Relaxed structures from a DFT study of these cases:
- H2 adsorbed on Cu2O(100) with 5.6 bridging OH per nm² (a model of copper's native oxide), carrying the product of O-H* + Mo(NMe2)4 → O-Mo(NMe2)3* + HNMe2
- the reaction Mo(NMe2)3* + H2 → MoH(NMe2)2* + HNMe2 on Cu2O(100) with 5.6 bridging OH per nm² (a model of copper's native oxide), carrying the product of O-H* + Mo(NMe2)4 → O-Mo(NMe2)3* + HNMe2

They can include metastable forms and reference structures, such as a clean host or a free molecule. Learned potentials proposed many of the starting structures, and made any amorphous part.

A slab (C6Cu64H33MoN3O40), relaxed in r2SCAN+rVV10 with the first 56 atoms held:
147
Lattice="11.9648 0 0 0 11.9648 0 0 0 30" pbc="T T F"
H 2.984 0.804 6.008
H 8.967 0.816 6.012
H 5.975 3.802 6.002
H 11.955 3.81 6.005
H 2.991 6.791 6.003
H 8.97 6.787 6
H -0.001 9.783 6.015
H 5.982 9.79 6.003
O 5.976 2.989 6.521
O 11.957 2.994 6.521
O 2.989 5.976 6.522
O 8.971 5.975 6.521
O 5.98 8.975 6.521
O 11.962 8.967 6.53
O 2.984 11.954 6.526
O 8.966 11.963 6.525
Cu 1.565 0.014 7.71
Cu 4.402 0.014 7.711
Cu 7.549 0.019 7.712
Cu 10.384 0.017 7.71
Cu 1.411 3.013 7.706
Cu 4.558 3.011 7.706
Cu 7.394 3.013 7.707
Cu 10.54 3.014 7.707
Cu 1.57 6.001 7.706
Cu 4.406 5.999 7.708
Cu 7.552 5.999 7.706
Cu 10.388 6.001 7.708
Cu 1.416 8.988 7.714
Cu 4.563 8.997 7.706
Cu 7.397 8.995 7.708
Cu 10.542 8.988 7.713
O 5.975 0.001 8.656
O 2.984 2.988 8.651
O 8.967 2.99 8.653
O 5.98 5.982 8.652
O 11.962 5.983 8.652
O 2.992 8.972 8.655
O 8.968 8.971 8.656
O 11.957 11.963 8.655
Cu 2.983 1.487 9.714
Cu 5.978 1.505 9.71
Cu 8.969 1.488 9.714
Cu 11.958 1.503 9.708
Cu 2.985 4.491 9.708
Cu 5.98 4.481 9.716
Cu 8.97 4.493 9.71
Cu 11.96 4.482 9.714
Cu 2.989 7.469 9.715
Cu 5.978 7.486 9.708
Cu 8.969 7.469 9.718
Cu 11.961 7.485 9.71
Cu 2.986 10.476 9.71
Cu 5.977 10.464 9.718
Cu 8.969 10.476 9.71
Cu 11.958 10.46 9.715
O 6.018 2.989 10.794
O 11.949 2.989 10.789
O 2.986 5.977 10.788
O 8.986 5.979 10.795
O 5.931 8.971 10.792
O 11.94 8.97 10.791
O 3.045 11.961 10.787
O 8.942 11.963 10.785
Cu 1.542 -0.001 11.836
Cu 10.458 0.015 11.819
Cu 1.496 2.969 11.839
Cu 10.429 8.948 11.841
Cu 4.523 2.97 11.861
Cu 7.499 3.028 11.888
Cu 10.475 3.022 11.891
Cu 1.504 5.951 11.873
Cu 4.485 5.965 11.854
Cu 7.497 5.983 11.87
Cu 10.477 5.953 11.874
Cu 1.459 8.961 11.873
Cu 4.442 8.964 11.875
Cu 7.42 8.954 11.866
Cu 4.52 11.954 11.887
Cu 7.479 11.953 11.895
O 0.014 0.026 12.849
O 3.006 2.945 12.895
O 0.012 5.912 12.943
O 5.987 5.966 12.915
O 8.929 8.944 12.908
O 2.946 8.956 12.948
O 8.986 3.076 12.973
O 6.001 11.947 12.982
Cu 3.023 4.513 13.849
Cu 11.885 7.529 13.815
Cu 11.932 10.448 13.834
Cu 9.03 10.541 13.813
Cu 3.032 1.389 13.87
Cu 0.075 1.546 13.861
Cu 9.037 1.468 13.853
Cu 6.032 1.571 13.901
Cu 0.07 4.325 13.87
Cu 6.01 4.404 13.878
Cu 3.006 7.357 13.852
Cu 8.992 7.392 13.896
Cu 5.906 7.53 13.872
Cu 5.914 10.359 13.902
Cu 2.993 10.532 13.893
Cu 9.053 4.614 13.981
O 11.821 8.993 14.9
O 9.099 0.01 14.986
O 3.013 5.929 15.039
O 0.113 2.919 15.085
O 6.02 2.997 15.079
O 8.979 6.033 15.144
O 5.79 8.931 15.074
O 3.017 11.954 15.08
H 9.971 0.002 15.404
H 0.968 2.912 15.536
H 3.845 5.932 15.531
H 6.851 3.014 15.57
H 6.566 8.916 15.649
H 3.853 11.947 15.563
H 9.738 6.161 15.758
H 0.658 5.819 16.175
H 2.222 7.977 16.416
H 8.121 9.855 16.467
H 8.534 8.121 16.641
Mo 11.52 8.465 16.708
H 11.477 4.619 16.79
C 11.963 5.577 17.015
C 8.607 9.104 17.112
N 10.977 6.633 17.219
H 2.956 9.396 17.167
N 10.003 9.468 17.326
C 2.325 8.519 17.364
H 9.442 11.51 17.412
H 0.626 5.436 17.909
N 1.017 8.916 17.871
C 10.081 10.791 17.94
H 11.108 11.152 17.929
H 2.856 7.862 18.066
H 8.052 9.082 18.062
H 9.628 5.377 18.246
C 10.164 6.325 18.392
H 9.432 7.109 18.57
H 9.733 10.758 18.982
H 1.648 10.49 19.126
C 1.095 9.54 19.175
H 10.782 6.216 19.294
H 0.096 9.741 19.559
H 1.618 8.894 19.893

A slab (C6Cu64H35MoN3O40), relaxed in r2SCAN+rVV10 with the first 56 atoms held:
149
Lattice="11.9648 0 0 0 11.9648 0 0 0 30" pbc="T T F"
H 2.984 0.804 6.008
H 8.967 0.816 6.012
H 5.975 3.802 6.002
H 11.955 3.81 6.005
H 2.991 6.791 6.003
H 8.97 6.787 6
H -0.001 9.783 6.015
H 5.982 9.79 6.003
O 5.976 2.989 6.521
O 11.957 2.994 6.521
O 2.989 5.976 6.522
O 8.971 5.975 6.521
O 5.98 8.975 6.521
O 11.962 8.967 6.53
O 2.984 11.954 6.526
O 8.966 11.963 6.525
Cu 1.565 0.014 7.71
Cu 4.402 0.014 7.711
Cu 7.549 0.019 7.712
Cu 10.384 0.017 7.71
Cu 1.411 3.013 7.706
Cu 4.558 3.011 7.706
Cu 7.394 3.013 7.707
Cu 10.54 3.014 7.707
Cu 1.57 6.001 7.706
Cu 4.406 5.999 7.708
Cu 7.552 5.999 7.706
Cu 10.388 6.001 7.708
Cu 1.416 8.988 7.714
Cu 4.563 8.997 7.706
Cu 7.397 8.995 7.708
Cu 10.542 8.988 7.713
O 5.975 0.001 8.656
O 2.984 2.988 8.651
O 8.967 2.99 8.653
O 5.98 5.982 8.652
O 11.962 5.983 8.652
O 2.992 8.972 8.655
O 8.968 8.971 8.656
O 11.957 11.963 8.655
Cu 2.983 1.487 9.714
Cu 5.978 1.505 9.71
Cu 8.969 1.488 9.714
Cu 11.958 1.503 9.708
Cu 2.985 4.491 9.708
Cu 5.98 4.481 9.716
Cu 8.97 4.493 9.71
Cu 11.96 4.482 9.714
Cu 2.989 7.469 9.715
Cu 5.978 7.486 9.708
Cu 8.969 7.469 9.718
Cu 11.961 7.485 9.71
Cu 2.986 10.476 9.71
Cu 5.977 10.464 9.718
Cu 8.969 10.476 9.71
Cu 11.958 10.46 9.715
O 8.944 -0.001 10.785
O 6.019 2.989 10.794
O 11.95 2.989 10.789
O 2.988 5.977 10.788
O 8.988 5.979 10.795
O 5.93 8.971 10.792
O 11.941 8.97 10.791
O 3.044 11.961 10.788
Cu 10.46 0.013 11.82
Cu 1.496 2.969 11.84
Cu 10.429 8.948 11.84
Cu 1.541 11.962 11.838
Cu 4.523 2.971 11.86
Cu 7.499 3.031 11.888
Cu 10.475 3.024 11.891
Cu 1.506 5.952 11.874
Cu 4.486 5.967 11.853
Cu 7.498 5.983 11.87
Cu 10.48 5.953 11.873
Cu 1.458 8.961 11.876
Cu 4.442 8.965 11.877
Cu 7.42 8.955 11.864
Cu 4.52 11.956 11.886
Cu 7.479 11.956 11.892
O 0.015 0.02 12.852
O 3.006 2.947 12.895
O 0.015 5.913 12.943
O 5.988 5.969 12.915
O 8.928 8.943 12.907
O 8.987 3.082 12.973
O 2.946 8.959 12.95
O 6.001 11.951 12.98
Cu 3.03 4.515 13.849
Cu 11.875 7.529 13.814
Cu 11.925 10.443 13.839
Cu 9.025 10.541 13.811
Cu 3.034 1.391 13.869
Cu 0.076 1.544 13.86
Cu 9.035 1.473 13.85
Cu 6.036 1.575 13.9
Cu 0.072 4.328 13.872
Cu 6.012 4.407 13.877
Cu 3.017 7.359 13.853
Cu 8.991 7.394 13.899
Cu 5.92 7.534 13.873
Cu 5.928 10.363 13.901
Cu 2.998 10.535 13.894
Cu 9.058 4.619 13.981
O 11.792 8.989 14.903
O 9.096 0.013 14.98
O 3.029 5.931 15.038
O 0.115 2.919 15.083
O 6.023 3.001 15.078
O 8.989 6.036 15.148
O 5.816 8.936 15.075
O 3.023 11.957 15.079
H 9.967 0.004 15.4
H 0.97 2.91 15.534
H 3.863 5.933 15.527
H 6.853 3.018 15.57
H 6.599 8.922 15.64
H 3.86 11.952 15.561
H 9.754 6.165 15.754
H 0.717 5.869 16.202
H 2.239 8.013 16.386
H 8.144 9.889 16.496
H 8.544 8.153 16.671
Mo 11.523 8.471 16.718
H 11.548 4.636 16.773
C 0.042 5.601 17.023
C 8.622 9.136 17.143
H 2.964 9.436 17.139
N 10.991 6.631 17.218
C 2.343 8.552 17.336
N 10.022 9.487 17.36
H 9.483 11.535 17.399
H 0.651 5.462 17.929
N 1.035 8.934 17.855
C 10.111 10.822 17.948
H 11.143 11.172 17.935
H 2.886 7.897 18.031
H 8.066 9.118 18.092
H 9.659 5.304 18.171
C 10.141 6.275 18.349
H 9.361 7.02 18.494
H 9.756 10.818 18.988
H 1.694 10.485 19.121
C 1.123 9.547 19.165
H 10.718 6.189 19.28
H 0.128 9.764 19.549
H 1.633 8.886 19.878
H 9.854 8.666 20.207
H 9.6 8.83 20.886

A slab (C6Cu64H35MoN3O40), relaxed in r2SCAN+rVV10 with the first 56 atoms held:
149
Lattice="11.9648 0 0 0 11.9648 0 0 0 30" pbc="T T F"
H 2.984 0.804 6.008
H 8.967 0.816 6.012
H 5.975 3.802 6.002
H 11.955 3.81 6.005
H 2.991 6.791 6.003
H 8.97 6.787 6
H -0.001 9.783 6.015
H 5.982 9.79 6.003
O 5.976 2.989 6.521
O 11.957 2.994 6.521
O 2.989 5.976 6.522
O 8.971 5.975 6.521
O 5.98 8.975 6.521
O 11.962 8.967 6.53
O 2.984 11.954 6.526
O 8.966 11.963 6.525
Cu 1.565 0.014 7.71
Cu 4.402 0.014 7.711
Cu 7.549 0.019 7.712
Cu 10.384 0.017 7.71
Cu 1.411 3.013 7.706
Cu 4.558 3.011 7.706
Cu 7.394 3.013 7.707
Cu 10.54 3.014 7.707
Cu 1.57 6.001 7.706
Cu 4.406 5.999 7.708
Cu 7.552 5.999 7.706
Cu 10.388 6.001 7.708
Cu 1.416 8.988 7.714
Cu 4.563 8.997 7.706
Cu 7.397 8.995 7.708
Cu 10.542 8.988 7.713
O 5.975 0.001 8.656
O 2.984 2.988 8.651
O 8.967 2.99 8.653
O 5.98 5.982 8.652
O 11.962 5.983 8.652
O 2.992 8.972 8.655
O 8.968 8.971 8.656
O 11.957 11.963 8.655
Cu 2.983 1.487 9.714
Cu 5.978 1.505 9.71
Cu 8.969 1.488 9.714
Cu 11.958 1.503 9.708
Cu 2.985 4.491 9.708
Cu 5.98 4.481 9.716
Cu 8.97 4.493 9.71
Cu 11.96 4.482 9.714
Cu 2.989 7.469 9.715
Cu 5.978 7.486 9.708
Cu 8.969 7.469 9.718
Cu 11.961 7.485 9.71
Cu 2.986 10.476 9.71
Cu 5.977 10.464 9.718
Cu 8.969 10.476 9.71
Cu 11.958 10.46 9.715
O 8.944 -0.001 10.786
O 6.023 2.989 10.794
O 11.948 2.989 10.789
O 2.989 5.977 10.788
O 8.986 5.979 10.795
O 5.927 8.971 10.792
O 11.94 8.97 10.791
O 3.044 11.961 10.788
Cu 1.542 -0.001 11.84
Cu 10.459 0.017 11.822
Cu 1.496 2.966 11.837
Cu 10.426 8.95 11.839
Cu 4.527 2.968 11.858
Cu 7.502 3.031 11.89
Cu 10.476 3.024 11.894
Cu 1.505 5.952 11.871
Cu 4.487 5.966 11.854
Cu 7.498 5.984 11.872
Cu 10.477 5.954 11.873
Cu 1.457 8.963 11.876
Cu 4.438 8.966 11.875
Cu 7.417 8.956 11.865
Cu 4.519 11.954 11.887
Cu 7.48 11.953 11.893
O 0.014 0.028 12.853
O 3.008 2.938 12.89
O 0.013 5.912 12.939
O 5.988 5.967 12.918
O 8.926 8.948 12.906
O 8.988 3.083 12.977
O 2.943 8.961 12.951
O 6.002 11.946 12.981
Cu 3.022 4.506 13.843
Cu 3.007 7.354 13.843
Cu 11.871 7.526 13.812
Cu 9.023 10.543 13.813
Cu 11.916 10.455 13.843
Cu 3.031 1.386 13.872
Cu 0.082 1.548 13.867
Cu 9.032 1.474 13.855
Cu 6.033 1.57 13.9
Cu 0.075 4.324 13.866
Cu 6.009 4.404 13.878
Cu 8.99 7.397 13.894
Cu 5.898 7.532 13.873
Cu 5.909 10.36 13.903
Cu 2.994 10.538 13.895
Cu 9.06 4.622 13.983
O 11.786 8.99 14.894
O 9.084 0.014 14.985
O 3.007 5.924 15.029
O 0.124 2.925 15.087
O 6.017 2.996 15.077
O 5.775 8.933 15.075
O 3.017 11.957 15.088
O 8.984 6.042 15.15
H 9.95 0.004 15.415
H 0.981 2.924 15.532
H 3.834 5.926 15.528
H 6.845 3.013 15.573
H 3.856 11.953 15.568
H 6.545 8.915 15.657
H 9.744 6.174 15.753
H 0.597 5.81 16.156
H 2.188 7.932 16.355
H 8.123 9.785 16.452
H 11.319 4.68 16.717
H 8.585 8.071 16.68
Mo 11.55 8.512 16.722
H 2.973 9.445 16.819
C 11.9 5.57 16.994
C 8.627 9.068 17.122
C 2.366 8.611 17.2
N 11.026 6.698 17.3
N 10.01 9.486 17.33
H 9.346 11.495 17.409
N 1.104 9.084 17.753
H 0.563 5.299 17.856
H 2.96 8.061 17.943
C 10.038 10.818 17.925
H 11.044 11.231 17.876
H 8.07 9.058 18.07
H 9.54 5.535 18.244
C 10.201 6.386 18.463
H 9.586 7.239 18.738
H 1.782 10.853 18.674
C 1.291 9.904 18.932
H 9.728 10.781 18.979
H 10.815 6.108 19.33
H 0.331 10.123 19.396
H 1.18 7.06 19.507
H 1.923 9.396 19.672
H 1.515 6.7 20.066

A slab (C6Cu64H33MoN3O40), relaxed in r2SCAN+rVV10 with the first 56 atoms held:
147
Lattice="11.9648 0 0 0 11.9648 0 0 0 30" pbc="T T F"
H 2.984 0.804 6.008
H 8.967 0.816 6.012
H 5.975 3.802 6.002
H 11.955 3.81 6.005
H 2.991 6.791 6.003
H 8.97 6.787 6
H -0.001 9.783 6.015
H 5.982 9.79 6.003
O 5.976 2.989 6.521
O 11.957 2.994 6.521
O 2.989 5.976 6.522
O 8.971 5.975 6.521
O 5.98 8.975 6.521
O 11.962 8.967 6.53
O 2.984 11.954 6.526
O 8.966 11.963 6.525
Cu 1.565 0.014 7.71
Cu 4.402 0.014 7.711
Cu 7.549 0.019 7.712
Cu 10.384 0.017 7.71
Cu 1.411 3.013 7.706
Cu 4.558 3.011 7.706
Cu 7.394 3.013 7.707
Cu 10.54 3.014 7.707
Cu 1.57 6.001 7.706
Cu 4.406 5.999 7.708
Cu 7.552 5.999 7.706
Cu 10.388 6.001 7.708
Cu 1.416 8.988 7.714
Cu 4.563 8.997 7.706
Cu 7.397 8.995 7.708
Cu 10.542 8.988 7.713
O 5.975 0.001 8.656
O 2.984 2.988 8.651
O 8.967 2.99 8.653
O 5.98 5.982 8.652
O 11.962 5.983 8.652
O 2.992 8.972 8.655
O 8.968 8.971 8.656
O 11.957 11.963 8.655
Cu 2.983 1.487 9.714
Cu 5.978 1.505 9.71
Cu 8.969 1.488 9.714
Cu 11.958 1.503 9.708
Cu 2.985 4.491 9.708
Cu 5.98 4.481 9.716
Cu 8.97 4.493 9.71
Cu 11.96 4.482 9.714
Cu 2.989 7.469 9.715
Cu 5.978 7.486 9.708
Cu 8.969 7.469 9.718
Cu 11.961 7.485 9.71
Cu 2.986 10.476 9.71
Cu 5.977 10.464 9.718
Cu 8.969 10.476 9.71
Cu 11.958 10.46 9.715
O 6.02 2.989 10.794
O 11.947 2.989 10.789
O 2.987 5.977 10.788
O 8.988 5.979 10.795
O 5.931 8.971 10.792
O 11.939 8.97 10.79
O 3.046 11.961 10.787
O 8.942 11.963 10.785
Cu 1.543 0.001 11.836
Cu 10.458 0.017 11.819
Cu 1.494 2.969 11.839
Cu 10.427 8.947 11.84
Cu 4.524 2.97 11.86
Cu 7.499 3.029 11.89
Cu 10.474 3.023 11.893
Cu 1.505 5.949 11.873
Cu 4.486 5.965 11.853
Cu 7.499 5.982 11.87
Cu 10.479 5.951 11.874
Cu 1.457 8.961 11.873
Cu 4.442 8.964 11.876
Cu 7.42 8.953 11.866
Cu 4.521 11.954 11.887
Cu 7.479 11.953 11.894
O 0.015 0.03 12.848
O 3.006 2.945 12.893
O 0.014 5.907 12.943
O 5.988 5.966 12.915
O 8.928 8.941 12.909
O 2.945 8.957 12.948
O 8.986 3.078 12.977
O 6.002 11.947 12.983
Cu 3.025 4.512 13.848
Cu 3.011 7.356 13.849
Cu 11.88 7.525 13.81
Cu 9.026 10.539 13.813
Cu 11.926 10.453 13.831
Cu 3.034 1.39 13.869
Cu 0.074 1.548 13.865
Cu 9.033 1.469 13.854
Cu 6.033 1.571 13.901
Cu 0.069 4.323 13.875
Cu 6.011 4.404 13.878
Cu 8.995 7.391 13.9
Cu 5.905 7.53 13.871
Cu 5.914 10.358 13.902
Cu 2.998 10.534 13.891
Cu 9.057 4.615 13.985
O 11.807 8.993 14.888
O 9.089 0.009 14.985
O 3.019 5.928 15.036
O 0.11 2.919 15.092
O 6.02 2.998 15.078
O 5.789 8.931 15.074
O 3.026 11.956 15.079
O 8.986 6.034 15.15
H 9.957 -0.001 15.413
H 0.963 2.911 15.544
H 3.852 5.931 15.526
H 6.85 3.015 15.571
H 6.566 8.915 15.648
H 3.864 11.95 15.558
H 9.743 6.162 15.765
H 0.653 5.827 16.171
H 2.225 7.983 16.379
H 8.127 9.846 16.455
H 8.553 8.117 16.642
Mo 11.525 8.48 16.703
H 11.479 4.633 16.812
C 0.007 5.591 17.023
C 8.615 9.103 17.107
H 2.962 9.428 17.077
N 10.993 6.652 17.239
C 2.341 8.552 17.31
N 10.008 9.48 17.326
H 9.414 11.511 17.429
N 1.04 8.951 17.832
H 0.65 5.452 17.907
C 10.072 10.8 17.946
H 11.093 11.179 17.923
H 2.89 7.918 18.019
H 8.057 9.082 18.055
H 9.647 5.406 18.282
C 10.192 6.349 18.421
H 9.469 7.14 18.609
H 9.739 10.758 18.993
C 1.137 9.595 19.126
H 1.681 10.547 19.053
H 10.821 6.236 19.316
H 0.143 9.793 19.524
H 1.676 8.962 19.843

A slab (C6Cu64H33MoN3O40), relaxed in r2SCAN+rVV10 with the first 56 atoms held:
147
Lattice="11.9648 0 0 0 11.9648 0 0 0 30" pbc="T T F"
H 2.984 0.804 6.008
H 8.967 0.816 6.012
H 5.975 3.802 6.002
H 11.955 3.81 6.005
H 2.991 6.791 6.003
H 8.97 6.787 6
H -0.001 9.783 6.015
H 5.982 9.79 6.003
O 5.976 2.989 6.521
O 11.957 2.994 6.521
O 2.989 5.976 6.522
O 8.971 5.975 6.521
O 5.98 8.975 6.521
O 11.962 8.967 6.53
O 2.984 11.954 6.526
O 8.966 11.963 6.525
Cu 1.565 0.014 7.71
Cu 4.402 0.014 7.711
Cu 7.549 0.019 7.712
Cu 10.384 0.017 7.71
Cu 1.411 3.013 7.706
Cu 4.558 3.011 7.706
Cu 7.394 3.013 7.707
Cu 10.54 3.014 7.707
Cu 1.57 6.001 7.706
Cu 4.406 5.999 7.708
Cu 7.552 5.999 7.706
Cu 10.388 6.001 7.708
Cu 1.416 8.988 7.714
Cu 4.563 8.997 7.706
Cu 7.397 8.995 7.708
Cu 10.542 8.988 7.713
O 5.975 0.001 8.656
O 2.984 2.988 8.651
O 8.967 2.99 8.653
O 5.98 5.982 8.652
O 11.962 5.983 8.652
O 2.992 8.972 8.655
O 8.968 8.971 8.656
O 11.957 11.963 8.655
Cu 2.983 1.487 9.714
Cu 5.978 1.505 9.71
Cu 8.969 1.488 9.714
Cu 11.958 1.503 9.708
Cu 2.985 4.491 9.708
Cu 5.98 4.481 9.716
Cu 8.97 4.493 9.71
Cu 11.96 4.482 9.714
Cu 2.989 7.469 9.715
Cu 5.978 7.486 9.708
Cu 8.969 7.469 9.718
Cu 11.961 7.485 9.71
Cu 2.986 10.476 9.71
Cu 5.977 10.464 9.718
Cu 8.969 10.476 9.71
Cu 11.958 10.46 9.715
O 6.019 2.989 10.794
O 11.947 2.989 10.789
O 2.987 5.977 10.788
O 8.987 5.979 10.795
O 5.932 8.971 10.792
O 11.941 8.97 10.79
O 3.046 11.961 10.787
O 8.941 11.963 10.785
Cu 1.542 0.002 11.836
Cu 10.458 0.017 11.819
Cu 1.494 2.969 11.84
Cu 10.429 8.948 11.84
Cu 4.523 2.971 11.86
Cu 7.499 3.03 11.89
Cu 10.473 3.024 11.892
Cu 1.504 5.947 11.873
Cu 10.478 5.949 11.874
Cu 4.485 5.966 11.853
Cu 7.497 5.983 11.87
Cu 1.46 8.962 11.872
Cu 4.443 8.965 11.876
Cu 7.421 8.954 11.866
Cu 4.521 11.956 11.887
Cu 7.479 11.954 11.894
O 0.015 0.032 12.848
O 3.006 2.946 12.893
O 0.013 5.903 12.943
O 5.987 5.967 12.915
O 8.93 8.943 12.908
O 2.946 8.958 12.948
O 8.986 3.081 12.976
O 6.001 11.949 12.983
Cu 3.023 4.513 13.849
Cu 3.008 7.357 13.85
Cu 11.885 7.523 13.808
Cu 9.029 10.542 13.81
Cu 11.931 10.453 13.829
Cu 3.032 1.391 13.87
Cu 0.071 1.549 13.866
Cu 9.035 1.472 13.853
Cu 6.034 1.573 13.901
Cu 0.067 4.321 13.878
Cu 6.01 4.405 13.878
Cu 8.995 7.392 13.898
Cu 5.907 7.532 13.872
Cu 5.917 10.36 13.901
Cu 2.997 10.535 13.891
Cu 9.056 4.618 13.985
O 11.819 8.991 14.886
O 9.095 0.011 14.984
O 3.015 5.93 15.038
O 0.102 2.918 15.096
O 6.019 2.999 15.079
O 5.795 8.933 15.074
O 3.022 11.957 15.079
O 8.983 6.036 15.15
H 9.964 0.003 15.407
H 3.846 5.932 15.529
H 0.953 2.906 15.554
H 6.85 3.017 15.57
H 6.573 8.918 15.646
H 3.86 11.952 15.559
H 9.741 6.166 15.764
H 0.655 5.832 16.176
H 2.245 8.019 16.373
H 8.14 9.865 16.451
H 8.562 8.134 16.631
Mo 11.532 8.483 16.701
H 11.473 4.64 16.805
C 0.003 5.595 17.023
C 8.626 9.119 17.101
H 2.971 9.446 17.116
N 10.991 6.658 17.238
C 2.35 8.564 17.32
N 10.02 9.489 17.324
H 9.437 11.524 17.429
N 1.043 8.949 17.837
H 0.639 5.451 17.91
C 10.088 10.808 17.947
H 11.111 11.181 17.93
H 2.893 7.913 18.019
H 8.066 9.094 18.047
H 9.646 5.412 18.283
C 10.188 6.358 18.42
H 9.462 7.147 18.603
H 9.749 10.766 18.992
C 1.126 9.562 19.148
H 1.676 10.512 19.104
H 10.815 6.249 19.316
H 0.128 9.757 19.537
H 1.652 8.909 19.857

A slab (C4Cu64H28MoN2O40), relaxed in r2SCAN+rVV10 with the first 56 atoms held:
139
Lattice="11.9648 0 0 0 11.9648 0 0 0 30" pbc="T T F"
H 2.984 0.804 6.008
H 8.967 0.816 6.012
H 5.975 3.802 6.002
H 11.955 3.81 6.005
H 2.991 6.791 6.003
H 8.97 6.787 6
H -0.001 9.783 6.015
H 5.982 9.79 6.003
O 5.976 2.989 6.521
O 11.957 2.994 6.521
O 2.989 5.976 6.522
O 8.971 5.975 6.521
O 5.98 8.975 6.521
O 11.962 8.967 6.53
O 2.984 11.954 6.526
O 8.966 11.963 6.525
Cu 1.565 0.014 7.71
Cu 4.402 0.014 7.711
Cu 7.549 0.019 7.712
Cu 10.384 0.017 7.71
Cu 1.411 3.013 7.706
Cu 4.558 3.011 7.706
Cu 7.394 3.013 7.707
Cu 10.54 3.014 7.707
Cu 1.57 6.001 7.706
Cu 4.406 5.999 7.708
Cu 7.552 5.999 7.706
Cu 10.388 6.001 7.708
Cu 1.416 8.988 7.714
Cu 4.563 8.997 7.706
Cu 7.397 8.995 7.708
Cu 10.542 8.988 7.713
O 5.975 0.001 8.656
O 2.984 2.988 8.651
O 8.967 2.99 8.653
O 5.98 5.982 8.652
O 11.962 5.983 8.652
O 2.992 8.972 8.655
O 8.968 8.971 8.656
O 11.957 11.963 8.655
Cu 2.983 1.487 9.714
Cu 5.978 1.505 9.71
Cu 8.969 1.488 9.714
Cu 11.958 1.503 9.708
Cu 2.985 4.491 9.708
Cu 5.98 4.481 9.716
Cu 8.97 4.493 9.71
Cu 11.96 4.482 9.714
Cu 2.989 7.469 9.715
Cu 5.978 7.486 9.708
Cu 8.969 7.469 9.718
Cu 11.961 7.485 9.71
Cu 2.986 10.476 9.71
Cu 5.977 10.464 9.718
Cu 8.969 10.476 9.71
Cu 11.958 10.46 9.715
O 6.012 2.989 10.792
O 11.958 2.989 10.789
O 2.976 5.977 10.79
O 8.966 5.978 10.794
O 5.958 8.971 10.792
O 11.946 8.97 10.791
O 3.023 11.962 10.789
O 8.952 11.963 10.786
Cu 10.459 -0.001 11.834
Cu 1.501 2.985 11.846
Cu 1.522 11.956 11.845
Cu 4.519 2.99 11.861
Cu 7.493 3.008 11.885
Cu 10.48 3.006 11.884
Cu 1.484 5.962 11.866
Cu 4.468 5.968 11.864
Cu 7.478 5.979 11.871
Cu 10.453 5.962 11.872
Cu 1.471 8.961 11.868
Cu 4.461 8.96 11.863
Cu 7.442 8.962 11.875
Cu 10.448 8.958 11.859
Cu 4.506 11.963 11.877
Cu 7.485 11.958 11.889
O 3.01 2.992 12.905
O 11.951 5.937 12.936
O 5.974 5.964 12.923
O 2.966 8.953 12.934
O 8.948 8.955 12.927
O 0.005 11.955 12.878
O 8.988 3.039 12.959
O 5.997 11.96 12.959
Cu 0.054 4.341 13.849
Cu 0.004 7.544 13.833
Cu 11.961 10.393 13.844
Cu 9.05 10.547 13.84
Cu 3.001 1.423 13.857
Cu 9.051 1.45 13.873
Cu 0.056 1.539 13.853
Cu 5.995 1.574 13.894
Cu 5.984 4.402 13.885
Cu 2.961 4.552 13.872
Cu 8.999 4.587 13.947
Cu 2.93 7.379 13.882
Cu 8.962 7.392 13.893
Cu 5.879 7.532 13.868
Cu 5.88 10.378 13.881
Cu 2.967 10.535 13.871
O 2.918 0.006 15.035
O 9.087 0.007 15.024
O 5.725 8.948 15.042
O 0.015 8.974 14.976
O 0.086 2.933 15.06
O 5.958 2.992 15.079
O 2.852 5.958 15.069
O 8.891 6.006 15.116
H 0.936 2.921 15.521
H 9.931 11.959 15.495
H 6.772 2.998 15.598
H 3.631 5.976 15.639
H 3.695 11.954 15.607
H 9.634 6.095 15.735
H 6.466 8.947 15.66
H 0.559 5.821 16.268
H 8.413 8.221 16.418
H 8.038 9.974 16.416
H 11.199 4.696 16.633
Mo 11.373 8.383 16.663
C 11.799 5.522 17.035
C 8.495 9.151 16.989
N 9.894 9.444 17.274
N 10.972 6.654 17.429
H 9.419 11.478 17.621
H 0.396 5.139 17.896
H 0.439 8.957 17.89
H 7.922 9.039 17.921
C 9.986 10.658 18.081
H 11.027 10.949 18.197
H 9.418 5.512 18.277
C 10.094 6.335 18.544
H 9.502 7.205 18.817
H 9.56 10.493 19.08
H 10.676 6.019 19.418
